DFT results

PBEsol run on MgAgZn2S4 (No. 40) finished: formation energy = -0.70 eV/atom
r2SCAN run on NbSi (No. 65) finished: mean density of states in a window of roughly ±0.4 eV centred on E_F = 0.484 states/eV per atom
r2SCAN run on Mo2Co4PtGeSi4 (No. 107) (remark: doubtful: it includes the strain energy of another functional's geometry) finished: formation energy = -0.20 eV/atom
LDA run on Ge2Bi2Te5 (P1), P1 order with 61% unlike pairs (remark: doubtful) finished: orientationally averaged effective hole mass (harmonic average) = 0.232 m_e